Q: What does HSE12s give for Mn2FePtNi8 [Cm] (remark: doubtful: the run may have ended in a false, metastable or unconverged electronic or spin state)?
A: The magnetic moment is 1.68 Bohr magnetons per atom.

Task: estimate the WC result for a (001) film of La3Y2Au3 (thickness ≈ 11 Å, indices referred to the ordered cell).
Answer: calculated band gap 0.00 eV